First-principles data

According to PBEsol, amorphous Ru45W30C25 (melt-quenched) (remark: some light atoms bonded to each other; a learned potential made the glass) has a C-to-closest-C separation (typ.) of 2.96 Å, a typical nearest-neighbour distance from C to W of 2.10 Å, a typical nearest-neighbour distance from C to Ru of 2.04 Å, a W-to-closest-W separation (typ.) of 2.78 Å, a typical nearest-neighbour distance from W to Ru of 2.58 Å and a Ru-to-closest-Ru separation (typ.) of 2.61 Å.